LiCu5Al6Te12 in P2221 | r²SCAN | heat of formation -0.49 eV per atom